Relaxed structures from a DFT study of a Si vacancy near the interface of Si2N2O on Si(001)

They can include metastable forms and reference structures, such as a clean host or a free molecule. Learned potentials proposed many of the starting structures, and made any amorphous part.

A periodic cell (H16N100O50Si321, charge +2), relaxed in HSE06:
487
Lattice="11.5491 11.5491 0 -11.5491 11.5491 0 -0.0578 0.2343 28.0609" pbc="T T T"
O -4.216 7.525 0.064
O 7.342 7.463 0.139
N -0.2 11.749 0.167
N 11.295 11.736 0.178
Si -4.843 11.016 0.439
O -5.666 14.551 0.381
N 3.512 14.858 0.355
N 2.626 2.835 0.663
Si -2.054 3.948 0.692
Si 6.533 11.455 0.67
Si 2.098 4.436 0.832
Si -5.686 7.6 0.813
Si -10.191 11.627 0.833
Si -2.025 15.487 0.837
Si 5.887 7.5 0.911
Si 1.341 7.782 0.911
Si 1.407 11.863 0.891
Si 5.108 15.216 0.921
Si 1.35 19.224 0.902
Si -1.083 7.824 1.013
Si -1.801 11.638 0.981
Si 9.677 11.645 0.984
Si -1.071 19.355 1.027
Si 2.087 15.54 1.133
Si -9.659 9.675 2.045
Si 1.918 9.809 2.047
Si -5.754 14.699 2.046
Si -1.927 5.888 2.082
Si 5.957 9.584 2.101
Si 5.848 13.343 2.115
Si -9.504 13.479 2.141
Si -1.979 2.098 2.195
Si -5.584 9.575 2.164
Si 5.594 17.249 2.177
Si -1.89 17.452 2.169
Si -1.77 9.693 2.274
Si -1.984 13.612 2.259
Si -1.787 21.236 2.269
Si 1.961 6.052 2.445
Si 1.698 13.617 2.41
Si -5.766 17.148 2.376
Si 1.937 17.486 2.374
Si -3.9 5.852 3.443
Si -7.661 9.816 3.373
Si 3.918 9.778 3.385
Si -7.566 13.723 3.42
Si -3.972 13.719 3.441
Si 0.028 2.164 3.456
Si 3.838 13.484 3.488
Si -0.085 5.803 3.609
Si 7.791 9.647 3.576
Si -3.733 9.672 3.589
Si 0.121 9.776 3.625
Si 7.68 13.583 3.572
Si -0.032 17.345 3.642
Si -3.788 17.474 3.608
Si 0.106 21.308 3.622
Si 3.912 5.946 3.728
Si 3.847 17.508 3.683
Si -0.155 13.596 3.753
Si -7.593 11.742 4.779
Si -3.889 11.715 4.816
Si 0.079 0.202 4.861
Si -3.856 3.971 4.886
Si -3.847 7.739 4.913
Si 0.017 7.801 4.92
Si -7.652 7.934 4.907
Si 3.899 7.935 4.923
Si 3.86 11.62 4.889
Si 7.739 11.63 4.887
Si -3.806 15.535 4.943
Si 3.863 15.456 4.864
Si 0.019 19.343 4.943
Si -0.005 3.935 4.978
Si 3.833 3.963 4.96
Si 7.741 7.806 5.006
Si -0.004 11.647 5.025
Si -0.042 15.503 5.066
Si 5.798 11.643 6.247
Si -9.538 11.72 6.193
Si -5.753 11.66 6.242
Si 9.676 11.673 6.238
Si 5.77 15.51 6.245
Si -1.955 3.942 6.279
Si 1.925 3.941 6.308
Si -5.757 7.833 6.298
Si -1.922 7.776 6.287
Si 1.954 7.813 6.277
Si 5.793 7.841 6.329
Si 1.959 11.647 6.303
Si -1.984 11.664 6.271
Si -5.757 15.526 6.271
Si 1.964 15.466 6.272
Si -1.883 19.357 6.347
Si 1.963 19.378 6.274
Si -1.954 15.505 6.38
Si -1.931 2.023 7.635
Si -5.79 5.865 7.63
Si 1.95 5.871 7.632
Si -1.971 9.731 7.639
Si -9.594 9.784 7.593
Si -5.758 9.763 7.646
Si -9.599 13.575 7.646
Si -5.762 13.593 7.617
Si 5.786 13.584 7.606
Si 1.969 17.406 7.607
Si -1.922 5.849 7.653
Si 5.767 5.877 7.658
Si 1.926 9.729 7.658
Si 5.79 9.769 7.671
Si 9.657 9.769 7.654
Si -1.94 13.56 7.68
Si 1.952 13.572 7.657
Si -1.929 17.427 7.709
Si 0.005 2.024 8.984
Si -3.864 5.847 9
Si 0.021 5.833 8.987
Si 3.844 5.843 9.019
Si -3.868 9.749 9.038
Si -0.014 9.731 8.993
Si 3.855 9.748 9.024
Si -7.694 9.761 8.995
Si 7.714 9.772 9.023
Si -7.68 13.602 8.994
Si -3.868 13.577 9.02
Si 0.011 13.566 9.001
Si 3.875 13.595 8.995
Si 7.692 13.577 8.993
Si -3.868 17.413 9.041
Si 0.045 17.379 8.986
Si 3.848 17.391 9.009
Si 0.045 21.304 8.993
Si -7.707 7.791 10.309
Si -3.879 7.783 10.333
Si 0.007 7.762 10.308
Si 3.846 7.784 10.33
Si 7.683 7.811 10.342
Si 0.041 19.319 10.296
Si 0.01 0.128 10.365
Si 0.013 3.921 10.391
Si -7.692 11.703 10.364
Si -3.871 11.686 10.406
Si 0.002 11.661 10.365
Si 3.855 11.701 10.371
Si 7.687 11.696 10.399
Si -7.717 15.479 10.419
Si -3.867 15.474 10.418
Si 0.016 15.47 10.397
Si 3.837 15.477 10.414
Si 7.687 15.47 10.397
Si -1.924 7.75 11.63
Si -1.902 19.307 11.62
Si -5.809 7.746 11.681
Si 1.926 7.785 11.679
Si 5.75 7.757 11.691
Si -9.615 11.738 11.724
Si -1.919 11.672 11.725
Si 1.93 11.727 11.725
Si 9.635 11.672 11.723
Si 1.94 19.334 11.681
Si -1.92 3.908 11.756
Si 1.907 3.917 11.814
Si -5.804 11.694 11.77
Si 5.751 11.697 11.766
Si -5.799 15.449 11.79
Si 5.756 15.447 11.781
Si -1.917 15.459 11.763
Si 1.913 15.463 11.812
Si -1.914 9.672 12.946
Si -9.632 9.761 12.949
Si -1.911 21.221 12.945
Si -5.841 9.688 12.976
Si 5.71 9.696 12.983
Si 1.918 9.755 12.955
Si -1.956 17.432 13.046
Si -1.963 5.876 13.05
Si 1.928 5.895 13.104
Si -5.785 17.391 13.099
Si 1.935 17.441 13.103
Si 5.758 17.387 13.096
Si -1.88 1.996 13.175
Si -1.882 13.545 13.178
Si 5.736 13.575 13.248
Si -9.649 13.563 13.265
Si -5.82 13.574 13.252
Si 1.899 13.558 13.26
Si 7.678 9.55 14.201
Si -3.874 9.552 14.198
Si -7.765 9.702 14.329
Si 3.787 9.702 14.338
Si 0.009 9.838 14.278
Si 0.009 21.383 14.277
Si -0.048 6.008 14.384
Si -0.043 17.552 14.382
Si -3.867 5.787 14.456
Si 3.864 5.818 14.491
Si -3.811 13.499 14.522
Si 7.744 13.495 14.523
Si -3.861 17.341 14.455
Si 3.863 17.362 14.495
Si -0.026 2.05 14.691
Si -7.751 13.541 14.707
Si 3.801 13.538 14.699
Si -0.023 13.595 14.69
Si -3.894 11.374 15.586
Si 7.658 11.369 15.592
Si -3.947 7.758 15.723
Si 3.785 7.807 15.722
Si -0.02 8.012 15.667
Si -3.951 19.306 15.728
Si 3.773 19.359 15.715
Si -0.025 19.553 15.665
Si -0.001 4.204 15.844
Si 0.004 15.745 15.841
Si -3.736 3.898 15.895
Si -7.753 11.437 15.905
Si 3.8 11.442 15.908
Si -0.105 11.498 15.948
Si -3.738 15.451 15.894
Si -0.114 23.045 15.941
Si 3.813 4.018 16.069
Si 3.813 15.556 16.068
Si -1.998 8.235 16.907
Si -5.706 10.684 16.89
Si 5.844 10.677 16.892
Si -2.002 19.774 16.909
Si 1.858 7.869 17.078
Si -5.898 8.168 17.052
Si 5.654 8.164 17.074
Si 1.846 19.407 17.082
Si -2.19 11.125 17.157
Si 9.359 11.113 17.166
Si -5.659 15.224 17.229
Si 5.891 15.203 17.225
Si -1.824 4.438 17.308
Si 1.803 4.648 17.313
Si -9.728 11.085 17.254
Si 1.836 11.096 17.266
Si -1.822 15.975 17.3
Si 1.804 16.181 17.317
N 1.689 6.308 18.022
N 1.925 9.439 17.988
N -2.46 9.601 18.044
O 9.271 12.544 18.006
O -2.288 12.553 18.001
N 1.683 17.841 18.019
N 1.884 20.983 17.99
N 9.092 9.586 18.056
H -1.508 3.365 18.273
N -5.485 13.741 18.258
N 6.07 13.723 18.262
H -1.499 14.902 18.262
O -6.228 7.243 18.412
O 1.506 3.489 18.461
Si -1.784 6.599 18.461
O 5.334 7.258 18.453
O 1.514 15.027 18.471
Si -1.795 18.127 18.453
N -9.62 12.185 18.601
N 1.941 12.184 18.624
N -5.258 16.23 18.639
N 6.299 16.221 18.624
Si -5.411 12.043 18.719
Si 6.14 12.021 18.729
N -3.292 7.172 19.09
N -3.299 18.696 19.097
Si 1.72 2.188 19.39
Si 5.496 5.965 19.446
Si 1.737 13.74 19.419
Si 5.491 17.509 19.413
Si 8.298 8.841 19.484
Si -3.258 8.865 19.471
Si -2.722 13.004 19.481
Si 8.825 12.982 19.487
Si -4.93 14.796 19.51
Si 6.625 14.79 19.504
N -0.526 7.057 19.64
N -6.697 11.21 19.609
N 4.853 11.175 19.611
N -0.538 18.579 19.627
Si 1.117 6.564 19.67
Si 1.673 9.446 19.692
Si -8.243 11.877 19.706
Si 3.319 11.871 19.729
Si 1.105 18.088 19.667
Si 1.649 20.986 19.696
H -3.656 6.689 19.905
N -4.081 12.037 19.878
N 7.477 12.002 19.879
H -3.641 18.217 19.924
N 4.093 5.12 19.996
O -4.738 9.4 19.954
O 6.82 9.362 19.975
O 0.095 9.66 20.016
N -8.195 13.585 19.959
N 3.372 13.579 19.983
N 8.225 14.54 19.964
N -3.321 14.565 19.953
N 4.1 16.662 19.992
O 0.085 21.172 20.097
N 2.101 19.435 20.332
N 2.119 7.901 20.355
O -1.448 12.715 20.436
O 10.093 12.682 20.449
N -9.017 10.611 20.616
N 2.538 10.604 20.637
Si -7.453 14.952 20.644
Si -0.7 8.419 20.707
Si 4.11 14.949 20.668
Si -0.718 19.904 20.735
N 1.334 5.31 20.76
O -5.304 6.475 20.821
Si -6.049 10.022 20.766
Si 5.503 9.974 20.769
O 5.701 14.658 20.848
N 1.329 16.845 20.769
N 0.776 2.472 20.889
N -2.317 8.813 20.93
N 0.8 14.028 20.925
O -5.865 14.642 20.854
O -5.312 17.96 20.89
N -2.329 20.326 20.95
Si 2.985 5.459 21.24
Si 2.984 17.007 21.227
N 4.757 8.541 21.494
N -6.839 8.601 21.452
Si -0.726 2.045 21.57
Si -4.093 11.908 21.591
Si 7.47 11.851 21.592
Si -0.714 13.615 21.566
Si 1.317 3.881 21.718
Si -3.121 14.826 21.658
Si 8.409 14.779 21.677
O -1.53 3.466 21.778
Si 3.092 8.117 21.827
O -1.51 15.043 21.769
Si 1.322 15.441 21.783
Si 3.058 19.661 21.796
N 3.031 3.857 21.864
N 3.04 15.419 21.877
N 6.004 11.102 22.004
N -5.556 11.163 22.02
H -3.875 4.4 22.136
Si -5.66 7.449 22.097
H -3.851 16.009 22.092
Si 5.905 7.357 22.201
O -0.026 8.232 22.18
O -0.096 19.603 22.208
Si -9.146 10.745 22.288
Si 2.417 10.758 22.309
N -2.876 10.99 22.331
N 8.667 10.932 22.363
N 3.065 6.558 22.523
Si 8.662 9.245 22.498
Si -2.886 9.306 22.46
N -3.531 13.339 22.475
N 8.02 13.283 22.482
N 3.054 18.113 22.5
N -4.395 8.477 22.731
N 7.233 8.287 22.841
O -10.494 11.417 22.809
O -7.958 11.644 22.835
O 3.591 11.718 22.775
O 1.063 11.395 22.867
N -9.04 9.211 22.974
N 2.608 9.239 23.02
N -0.821 1.398 23.194
Si 5.123 11.863 23.23
N -0.813 12.967 23.187
Si -6.438 11.848 23.293
H -5.615 14.127 23.283
N 0.745 4.218 23.352
Si 9.117 12.238 23.397
Si -2.426 12.285 23.369
N 5.136 13.576 23.384
H 6.007 14.085 23.417
N 0.756 15.807 23.43
N -6.184 6.383 23.462
N -6.405 13.555 23.535
N 5.355 6.288 23.616
H -4.786 8.828 23.604
Si -0.467 8.112 23.729
H 6.987 8.437 23.817
Si -0.547 19.518 23.761
Si 0.774 1.056 23.865
O -3.622 6.057 23.866
N -1.052 6.53 23.886
N -1.839 9.153 23.903
Si 0.785 12.63 23.877
N -1.839 20.651 23.932
Si 3.723 5.938 24.008
N -9.383 13.639 23.956
N 2.152 13.685 23.964
Si 3.757 17.507 23.973
N -1.199 17.964 23.975
O -3.833 17.1 24.212
Si -0.277 5.109 24.301
Si 3.827 14.147 24.286
Si -7.741 14.135 24.381
N 3.455 15.859 24.445
Si -0.314 16.596 24.43
N 3.413 4.286 24.458
Si 1.809 3.651 24.592
Si -5.042 5.962 24.605
Si 2.077 20.834 24.618
Si 2.217 9.371 24.675
Si 1.842 15.244 24.688
Si -2.351 5.97 24.81
N 5.433 11.362 24.823
N 0.808 19.645 24.829
N 0.851 8.267 24.851
H -9.99 10.582 24.927
N -6.183 11.352 24.915
N -3.04 11.61 24.882
N 8.545 11.575 24.925
Si -2.448 17.355 24.939
N -1.684 4.378 24.997
H 1.858 10.73 24.972
Si -5.219 17.419 24.952
H 5.354 10.401 25.12
N -1.693 15.823 25.12
H -6.516 10.448 25.229
O 6.527 16.02 25.232
Si 9.217 10.036 25.289
Si -2.372 10.063 25.256
N 3.168 6.773 25.421
O -11.027 12.248 25.427
O 0.503 12.255 25.434
N 3.19 18.326 25.391
N 0.668 5.547 25.711
O -8.207 9.295 25.724
Si 1.477 7.014 25.835
O -5.125 7.106 25.77
O 6.419 7.269 25.787
O 3.444 9.265 25.816
N 0.669 17.001 25.843
Si 1.494 18.46 25.859
N 4.112 13.616 25.954
O -3.521 9.227 26.074
Si 5.415 12.532 26.067
Si -6.191 12.566 26.124
N -7.543 13.621 26.092
O -5.469 16.209 26.061
O -2.622 6.742 26.215
O 8.118 9.217 26.175
N -4.732 13.529 26.219
N 6.864 13.513 26.159
N 1.486 3.197 26.254
O -1.19 10.501 26.289
Si -3.323 12.551 26.32
O -2.684 18.218 26.295
O -1.122 22.025 26.287
Si -1.779 3.453 26.429
Si 8.255 12.536 26.38
N -1.801 13.291 26.428
N 9.791 13.304 26.365
N 1.61 14.747 26.355
Si 10.957 12.017 26.541
Si -3.864 7.73 26.565
Si -0.6 12.024 26.551
Si -1.86 14.979 26.568
Si 6.88 15.181 26.594
Si -3.843 19.294 26.649
Si 3.499 19.492 26.627
Si 3.521 7.891 26.691
Si 0.745 4.497 27.071
Si -8.927 13.767 27.119
Si 2.938 13.961 27.14
Si -4.831 15.05 27.081
N -3.164 3.926 27.337
Si 0.776 15.929 27.266
N 1.934 7.632 27.397
N 1.959 19.158 27.381
O -6.11 11.674 27.544
O 5.441 11.67 27.462
N -3.235 15.435 27.546
O -9.292 12.246 27.602
O 5.807 15.783 27.601
N -0.742 4.05 27.684
O -6.87 8.067 27.704
H -1.538 8.21 27.662
H -1.546 19.696 27.679
O 4.647 7.822 27.826
O 2.423 12.537 27.79
N -0.79 15.565 27.756
N -3.371 11.715 27.94
N 8.13 11.825 28.008

A periodic cell (H16N100O50Si321, charge +1, net moment 1 μB), relaxed in HSE06:
487
Lattice="11.5491 11.5491 0 -11.5491 11.5491 0 -0.0578 0.2343 28.0609" pbc="T T T"
O -4.221 7.503 0.077
O 7.351 7.602 0.132
N 11.298 11.726 0.174
N -0.22 11.759 0.172
N 3.518 14.865 0.359
O -5.608 14.63 0.507
N 2.619 2.81 0.669
Si -2.044 3.956 0.704
Si -5.007 11.477 0.684
Si 6.545 11.54 0.676
Si 2.13 4.423 0.827
Si -5.686 7.653 0.831
Si -10.186 11.602 0.826
Si 5.89 7.724 0.883
Si 1.333 7.79 0.911
Si 1.385 11.869 0.888
Si 5.108 15.258 0.927
Si -2.019 15.468 0.851
Si 1.356 19.22 0.908
Si -1.091 7.834 1.016
Si 9.685 11.648 0.982
Si -1.849 11.652 0.98
Si -1.063 19.354 1.025
Si 2.09 15.538 1.141
Si -5.581 13.526 1.802
Si 1.91 9.813 2.048
Si -1.93 5.895 2.087
Si -5.58 9.644 2.103
Si -9.637 9.66 2.057
Si 5.963 9.718 2.117
Si -9.482 13.428 2.14
Si 5.865 13.398 2.118
Si -1.953 2.096 2.2
Si 5.589 17.283 2.171
Si -1.877 17.444 2.157
Si 5.773 5.909 2.308
Si -1.786 9.701 2.273
Si -1.942 13.599 2.294
Si -1.781 21.235 2.266
Si 1.947 6.047 2.429
Si 1.716 13.609 2.416
Si 1.943 17.482 2.38
Si -3.905 5.842 3.444
Si -7.619 9.753 3.374
Si 3.91 9.779 3.388
Si -7.497 13.529 3.362
Si 0.058 2.143 3.459
Si 3.853 13.473 3.486
Si -3.902 13.622 3.507
Si -0.086 5.793 3.607
Si -3.759 9.636 3.573
Si 7.802 9.648 3.577
Si 0.109 9.767 3.62
Si 7.703 13.579 3.576
Si -0.028 17.338 3.642
Si -3.797 17.457 3.555
Si 0.115 21.296 3.617
Si 3.911 5.921 3.678
Si 3.852 17.488 3.692
Si -0.12 13.591 3.772
Si -7.603 11.646 4.808
Si -7.648 15.427 4.836
Si 0.089 0.182 4.867
Si -3.842 3.964 4.889
Si -3.845 7.724 4.916
Si 0.02 7.792 4.918
Si -7.655 7.905 4.92
Si 3.9 7.909 4.907
Si -3.844 11.64 4.853
Si 3.864 11.611 4.896
Si 7.752 11.623 4.894
Si 3.869 15.439 4.868
Si -3.828 15.513 4.901
Si 0.023 19.333 4.943
Si 0.014 3.92 4.97
Si 0.007 11.632 5.032
Si -3.808 19.333 4.985
Si -0.031 15.501 5.073
Si 1.988 3.905 6.234
Si -5.739 11.625 6.246
Si 5.807 11.631 6.247
Si -9.537 11.684 6.211
Si 9.687 11.664 6.244
Si -5.758 15.5 6.244
Si 5.78 15.495 6.245
Si -1.936 3.93 6.277
Si -5.753 7.812 6.303
Si -1.918 7.759 6.288
Si 1.96 7.798 6.27
Si 5.795 7.821 6.311
Si -1.958 11.629 6.3
Si 1.966 11.635 6.31
Si -1.969 15.498 6.349
Si 1.972 15.457 6.281
Si -1.885 19.344 6.338
Si 1.963 19.357 6.282
Si -1.921 2.014 7.637
Si -5.783 5.849 7.634
Si 1.978 5.832 7.592
Si 5.766 5.853 7.637
Si -9.596 9.756 7.609
Si -9.582 13.566 7.625
Si -5.756 13.571 7.603
Si 5.793 13.572 7.608
Si 1.973 17.392 7.617
Si -1.909 5.833 7.652
Si -5.751 9.739 7.655
Si -1.952 9.702 7.657
Si 1.936 9.711 7.658
Si 5.796 9.75 7.662
Si 9.659 9.754 7.651
Si -1.939 13.555 7.668
Si 1.954 13.56 7.662
Si -1.93 17.409 7.696
Si 0.022 2.018 8.974
Si -3.853 5.831 9.001
Si 0.047 5.807 8.965
Si 3.851 5.827 9.007
Si -7.688 9.743 9.002
Si -3.858 9.73 9.044
Si 0.001 9.709 9.002
Si 3.864 9.732 9.021
Si 7.717 9.757 9.019
Si -7.671 13.587 8.985
Si -3.865 13.565 9.012
Si 0.008 13.56 8.998
Si 3.88 13.584 8.996
Si 7.699 13.566 8.993
Si -3.869 17.396 9.027
Si 0.042 17.362 8.984
Si 3.855 17.379 9.015
Si 0.043 21.286 8.999
Si 0.027 7.734 10.302
Si -7.701 7.776 10.316
Si -3.871 7.765 10.337
Si 3.851 7.767 10.323
Si 7.684 7.794 10.333
Si 0.039 19.301 10.299
Si 0.023 3.909 10.386
Si -11.532 11.669 10.358
Si -7.688 11.691 10.361
Si -3.866 11.675 10.403
Si 0.005 11.651 10.361
Si 3.86 11.688 10.369
Si 7.691 11.683 10.396
Si -7.711 15.465 10.411
Si -3.866 15.461 10.411
Si 0.017 15.459 10.399
Si 3.842 15.465 10.417
Si 7.693 15.458 10.399
Si -1.911 7.733 11.625
Si -1.903 19.294 11.618
Si -5.801 7.735 11.687
Si 5.753 7.744 11.687
Si 1.937 7.77 11.68
Si -9.611 11.728 11.722
Si -1.916 11.661 11.723
Si 1.933 11.718 11.722
Si 9.641 11.665 11.717
Si 1.941 19.322 11.682
Si -1.911 3.898 11.754
Si 1.915 3.907 11.811
Si -5.8 11.685 11.767
Si 5.756 11.687 11.765
Si -5.796 15.44 11.786
Si -1.917 15.449 11.761
Si 5.761 15.438 11.782
Si 1.915 15.454 11.813
Si -1.908 9.659 12.941
Si -9.631 9.752 12.948
Si -1.908 21.212 12.94
Si -5.836 9.68 12.976
Si 1.921 9.745 12.953
Si 5.711 9.686 12.979
Si -1.956 17.421 13.047
Si -1.957 5.865 13.051
Si 1.935 5.884 13.106
Si -5.783 17.382 13.098
Si 1.936 17.431 13.106
Si 5.762 17.376 13.101
Si -1.876 1.988 13.173
Si -1.881 13.536 13.177
Si -5.817 13.566 13.25
Si 5.74 13.566 13.248
Si 1.901 13.549 13.259
Si -9.645 13.555 13.264
Si -3.868 9.545 14.198
Si 7.679 9.543 14.197
Si -7.762 9.697 14.329
Si 3.789 9.696 14.336
Si 0.011 9.832 14.278
Si 0.01 21.377 14.276
Si -0.043 6.002 14.385
Si -0.043 17.545 14.383
Si -3.862 5.781 14.458
Si 3.868 5.813 14.493
Si -3.81 13.493 14.523
Si 7.747 13.49 14.523
Si -3.86 17.334 14.456
Si 3.864 17.356 14.498
Si -0.023 2.046 14.691
Si -7.748 13.536 14.708
Si 3.803 13.531 14.699
Si -0.022 13.589 14.689
Si -3.89 11.369 15.587
Si 7.659 11.362 15.588
Si -3.946 7.753 15.724
Si 3.785 7.803 15.724
Si -0.02 8.008 15.669
Si -3.953 19.301 15.727
Si 3.774 19.356 15.716
Si -0.026 19.548 15.665
Si 0.001 4.201 15.847
Si 0.003 15.739 15.843
Si -3.734 3.893 15.898
Si -7.75 11.432 15.906
Si 3.801 11.437 15.908
Si -0.106 11.495 15.947
Si -3.739 15.446 15.895
Si -0.113 23.041 15.94
Si 3.815 4.015 16.071
Si 3.81 15.551 16.069
Si -1.999 8.234 16.91
Si -5.702 10.683 16.893
Si 5.845 10.674 16.892
Si -2.005 19.772 16.909
Si 1.857 7.87 17.081
Si -5.898 8.167 17.054
Si 5.654 8.161 17.078
Si 1.844 19.406 17.082
Si -2.189 11.126 17.162
Si 9.357 11.11 17.164
Si -5.658 15.225 17.234
Si 5.888 15.202 17.223
Si -1.822 4.438 17.314
Si 1.804 4.652 17.316
Si -9.726 11.086 17.254
Si 1.834 11.098 17.267
Si -1.825 15.972 17.301
Si 1.801 16.178 17.321
N 1.688 6.311 18.025
N 1.922 9.441 17.99
N -2.46 9.601 18.046
O 9.265 12.543 18
O -2.286 12.55 18.011
N 1.682 17.839 18.019
N 1.881 20.983 17.988
N 9.089 9.585 18.054
H -1.5 3.365 18.276
N -5.481 13.742 18.259
N 6.063 13.722 18.259
H -1.504 14.901 18.266
O -6.23 7.242 18.411
O 1.509 3.494 18.463
Si -1.783 6.602 18.468
O 5.335 7.258 18.458
O 1.509 15.028 18.477
Si -1.799 18.126 18.453
N -9.617 12.192 18.597
N 1.939 12.19 18.622
N -5.257 16.232 18.642
N 6.291 16.221 18.622
Si -5.409 12.044 18.725
Si 6.138 12.021 18.727
N -3.291 7.176 19.097
N -3.302 18.697 19.099
Si 1.723 2.193 19.392
Si 1.728 13.742 19.429
Si 5.485 17.509 19.415
Si 5.496 5.965 19.455
Si 8.295 8.842 19.485
Si -3.259 8.871 19.477
Si -2.723 13.003 19.492
Si 8.822 12.986 19.482
Si -4.928 14.797 19.513
Si 6.617 14.79 19.502
N -0.527 7.064 19.645
N -6.7 11.211 19.605
N 4.851 11.178 19.611
N -0.542 18.577 19.625
Si 1.117 6.57 19.675
Si 1.673 9.45 19.696
Si -8.244 11.88 19.708
Si 3.318 11.876 19.726
Si 1.102 18.088 19.669
Si 1.646 20.984 19.694
H -3.659 6.693 19.909
N -4.083 12.038 19.887
N 7.475 12.005 19.876
H -3.642 18.219 19.928
N 4.094 5.121 20.003
O -4.742 9.402 19.951
O 6.818 9.366 19.978
O 0.095 9.664 20.022
N -8.194 13.588 19.964
N 3.365 13.581 19.988
N 8.22 14.544 19.955
N -3.322 14.565 19.961
N 4.095 16.664 19.996
O 0.082 21.168 20.096
N 2.099 19.434 20.33
N 2.12 7.906 20.356
O -1.452 12.713 20.45
O 10.094 12.692 20.438
N -9.025 10.611 20.609
N 2.537 10.612 20.635
Si -0.705 8.427 20.714
Si -7.452 14.952 20.657
Si 4.103 14.951 20.673
Si -0.72 19.9 20.736
N 1.335 5.318 20.766
O -5.307 6.476 20.819
Si -6.051 10.026 20.768
Si 5.501 9.978 20.776
O 5.696 14.658 20.846
N 1.324 16.846 20.772
N 0.777 2.482 20.887
N -2.32 8.831 20.934
N 0.789 14.032 20.933
O -5.863 14.645 20.853
O -5.316 17.966 20.9
N -2.33 20.33 20.948
Si 2.987 5.464 21.247
Si 2.978 17.01 21.232
N -6.841 8.602 21.447
N 4.757 8.548 21.508
Si -0.727 2.056 21.562
Si -4.098 11.915 21.604
Si 7.466 11.86 21.59
Si -0.724 13.614 21.584
Si 1.317 3.888 21.725
Si -3.13 14.829 21.67
Si 8.407 14.789 21.667
O -1.533 3.477 21.763
Si 3.089 8.124 21.831
O -1.519 15.044 21.779
Si 1.314 15.445 21.792
Si 3.057 19.666 21.797
N 3.029 3.864 21.869
N 3.034 15.421 21.88
N 6.001 11.113 22.005
N -5.564 11.167 22.017
H -3.878 4.411 22.123
Si -5.662 7.452 22.097
H -3.854 16.018 22.096
Si 5.905 7.358 22.218
O -0.037 8.233 22.186
O -0.098 19.587 22.205
Si -9.152 10.753 22.282
Si 2.407 10.773 22.306
N 8.664 10.942 22.357
N -2.885 11.002 22.352
N 3.072 6.565 22.528
Si -2.89 9.318 22.47
Si 8.664 9.254 22.495
N -3.545 13.348 22.491
N 8.019 13.294 22.472
N 3.052 18.119 22.501
N -4.397 8.479 22.73
N 7.239 8.29 22.847
O -10.501 11.421 22.805
O 1.056 11.428 22.849
O -7.968 11.675 22.794
O 3.589 11.713 22.789
N -9.037 9.221 22.972
N 2.58 9.248 23.008
N -0.822 1.412 23.183
Si 5.121 11.87 23.237
N -0.829 12.973 23.206
Si -6.454 11.87 23.279
N 0.738 4.226 23.353
Si -2.45 12.294 23.409
Si 9.12 12.252 23.387
N 5.126 13.584 23.382
H -5.575 14.107 23.405
H 5.995 14.097 23.42
N 0.749 15.819 23.435
N -6.185 6.386 23.46
N -6.432 13.582 23.493
N 5.359 6.291 23.637
H -4.777 8.808 23.616
Si -0.483 8.117 23.737
H 7.004 8.437 23.827
Si -0.546 19.52 23.761
Si 0.774 1.065 23.857
O -3.623 6.061 23.864
N -1.059 6.535 23.896
N -1.847 9.163 23.911
Si 0.772 12.642 23.889
N -9.388 13.652 23.95
N -1.824 20.669 23.916
Si 3.723 5.95 24.021
N 2.142 13.697 23.968
Si 3.756 17.514 23.976
N -1.213 17.973 23.992
Si -0.279 5.118 24.308
Si 3.816 14.153 24.29
O -3.845 17.09 24.253
Si -7.744 14.146 24.385
N 3.452 15.866 24.444
Si -0.323 16.603 24.44
N 3.403 4.301 24.468
Si 1.802 3.66 24.598
Si -5.043 5.974 24.608
Si 2.079 20.837 24.619
Si 2.181 9.386 24.659
Si 1.837 15.259 24.698
Si -2.359 5.972 24.819
N 5.446 11.375 24.828
N 0.81 19.645 24.825
N 0.84 8.264 24.851
H -9.997 10.583 24.92
H 1.792 10.736 24.944
N -6.196 11.38 24.889
N -3.069 11.618 24.915
N 8.555 11.599 24.915
N -1.682 4.384 25.006
Si -5.231 17.414 24.993
Si -2.455 17.361 24.967
H 5.368 10.415 25.127
N -1.695 15.832 25.137
H -6.409 10.443 25.203
O 6.535 16.033 25.238
Si -2.389 10.074 25.272
Si 9.224 10.056 25.268
N 3.177 6.803 25.427
O -11.03 12.247 25.415
O 0.497 12.267 25.445
N 3.191 18.331 25.393
N 0.685 5.548 25.711
O -8.214 9.297 25.724
Si 1.483 7.021 25.84
O -5.131 7.122 25.764
O 6.408 7.272 25.813
O 3.41 9.311 25.788
N 0.673 17 25.846
Si 1.497 18.462 25.861
N 4.111 13.623 25.955
O -3.52 9.219 26.081
O 8.103 9.237 26.116
Si 5.421 12.55 26.069
N -7.554 13.625 26.087
O -5.485 16.218 26.116
O -2.64 6.732 26.225
Si -6.212 12.544 26.151
N 6.872 13.529 26.154
N 1.475 3.189 26.254
O -1.191 10.503 26.289
N -4.763 13.538 26.26
O -2.693 18.24 26.314
O -1.126 22.031 26.281
Si -1.769 3.463 26.44
Si -3.354 12.541 26.4
Si 8.265 12.555 26.376
N -1.816 13.287 26.416
N 9.805 13.315 26.367
N 1.617 14.754 26.362
Si 10.963 12.02 26.539
Si -3.875 7.733 26.581
Si -0.617 12.03 26.557
Si -1.865 14.968 26.576
Si 6.888 15.194 26.601
Si -3.848 19.331 26.643
Si 3.501 19.499 26.632
Si 3.512 7.953 26.681
Si 0.759 4.499 27.075
Si -8.935 13.754 27.114
Si 2.941 13.966 27.147
Si -4.84 15.053 27.14
Si 0.774 15.926 27.275
N -3.156 3.927 27.35
N 1.935 7.656 27.396
N 1.956 19.159 27.382
O -6.152 11.632 27.51
O 5.448 11.703 27.471
O -9.301 12.231 27.587
N -3.227 15.432 27.561
O 5.811 15.794 27.602
N -0.733 4.068 27.692
O -6.875 8.056 27.709
H -1.54 8.199 27.662
H -1.53 19.705 27.675
O 4.648 7.988 27.801
O 2.415 12.544 27.795
N -0.786 15.548 27.763
N -3.419 11.802 28.016
N 8.139 11.852 28.006
